First-principles data

amorphous Si3N4 with 4.3 NH2 and 4.3 NH per nm², MoO2Cl2 adsorbed on a full inhibitor layer of acetic acid (bound by AcOH + NH2* → C2H3O2* + NH3; 4.3 per nm²), less one molecule per cell,, 1.16 nm² cell by rev-vdW-DF2//r²SCAN+rVV10 (remark: not checked against measurements; one patch of a glass that a learned potential made; the slab has a lower form) => adsorption energy for molecular (undissociated) adsorption, negative if favorable -1.07 eV
clean (110) surface of molybdenum, (diisopropylamino)silane adsorbed on a full inhibitor layer of (dimethylamino)trimethylsilane (bound by SiMe3(NMe2) → SiC5H14N* + ½ H2; 2.0 per nm²), 1.54 nm² cell by rev-vdW-DF2//r²SCAN+rVV10 (remark: not checked against measurements; its electronic state is in doubt) => adsorption energy for molecular (undissociated) adsorption, negative if favorable -0.35 eV
amorphous SiO2 with 4.1 OH per nm², (cyclopentadienyl)tris(dimethylamido)hafnium adsorbed on a full inhibitor layer of trimethoxy(phenyl)silane (bound by SiPh(OMe)3 + H* → SiC8H11O2* + CH4O; 2.1 per nm²), 1.45 nm² cell by optB88-vdW//r²SCAN+rVV10 (remark: not checked against measurements; one patch of a glass that a learned potential made; the slab has a lower form) => adsorption energy for molecular (undissociated) adsorption, negative if favorable -1.01 eV
clean TiN(100), MoCl5 adsorbed on a full inhibitor layer of ethanol (bound by EtOH → C2H5O* + ½ H2; 6.7 per nm²), less one molecule per cell,, 1.78 nm² cell by r²SCAN+rVV10 (remark: not checked against measurements) => adsorption energy for molecular (undissociated) adsorption, negative if favorable -3.10 eV
amorphous Al2O3 with 7.2 OH/nm², bis(ethylbenzene)molybdenum adsorbed on a full inhibitor layer of ethanol (bound by EtOH + OH* → C2H5O* + H2O; 5.4 per nm²), 1.11 nm² cell by optB88-vdW//r²SCAN+rVV10 (remark: not checked against measurements; crowded by its periodic images; one patch of a glass that a learned potential made; the slab has a lower form) => adsorption energy for molecular (undissociated) adsorption, negative if favorable -0.99 eV
clean (110) surface of tungsten, Mo(CO)6 adsorbed on a full inhibitor layer of methanesulfonic acid (bound by MeSO3H → CH3SO3* + ½ H2; 6.1 per nm²), less one molecule per cell,, 1.48 nm² cell by optB88-vdW//r²SCAN+rVV10 (remark: not checked against measurements; the reference layer relaxed to a lower form) => adsorption energy for molecular (undissociated) adsorption, negative if favorable -0.53 eV
native oxide of molybdenum, modeled as amorphous MoO3 with 4.1 OH per nm², trimethoxy(propyl)silane adsorbed, 1.46 nm² cell by HSE06-D3(BJ)//r²SCAN+rVV10 (remark: not checked against measurements; one patch of a glass that a learned potential made) => adsorption energy for molecular (undissociated) adsorption, negative if favorable -1.09 eV
clean (0001) surface of ruthenium, (ethylcyclopentadienyl)(pyrrolyl)ruthenium adsorbed, 1.01 nm² cell by optB88-vdW//r²SCAN+rVV10 (remark: not checked against measurements; crowded by its periodic images; the adsorbed molecule has a nearly broken bond) => adsorption energy for molecular (undissociated) adsorption, negative if favorable -3.88 eV
clean (111) surface of platinum, tricarbonyl(trimethylenemethane)ruthenium adsorbed, 1.07 nm² cell by rev-vdW-DF2//r²SCAN+rVV10 (remark: this method missed its lab check on desorption; its electronic state is in doubt; the adsorbed molecule has a nearly broken bond) => adsorption energy for molecular (undissociated) adsorption, negative if favorable -3.30 eV
bare Cu(111), bis(ethylcyclopentadienyl)ruthenium adsorbed on a full inhibitor layer of methanesulfonic acid (bound by MeSO3H → CH3SO3* + ½ H2; 5.4 per nm²), less one molecule per cell,, 1.48 nm² cell by optB88-vdW//r²SCAN+rVV10 (remark: not checked against measurements; the reference layer relaxed to a lower form) => adsorption energy for molecular (undissociated) adsorption, negative if favorable -1.01 eV
amorphous Ta2O5 with 4.7 OH/nm², H2 adsorbed on a full inhibitor layer of acetylacetone (enol) (bound by Hacac + OH* → C5H7O2* + H2O; 3.1 per nm²), 1.27 nm² cell by HSE06-D3(BJ)//r²SCAN+rVV10 (remark: r2SCAN+rVV10 missed its lab check on layers' densities and losses; one patch of a glass that a learned potential made; the slab has a lower form) => adsorption energy for molecular (undissociated) adsorption, negative if favorable -0.12 eV